First-principles data

Compound, Case, Method, Remark, "Oxygen-hydrogen bond length, charge state +4 [Å]", Harmonic ν(O-H) at charge state +4 [1/cm], "Anharmonic O-H stretch wavenumber, charge state +4 [1/cm]", "Harmonic O–²H stretching frequency, charge state +4 [1/cm]", "O-D local vibrational mode (LVM) frequency with anharmonic correction, charge state +4 [1/cm]"
"missing O atom with 2 H atoms added, near the boundary of amorphous SiO₂ on amorphous InGaZnO₄", "depth in a-InGaZnO₄ = 3.3 Å, relative to interface 1", r²SCAN, one site in one model; the passivant doesn't stay bonded at the defect; this method missed its lab check, 0.971, 3631, 3426, 2644, 2535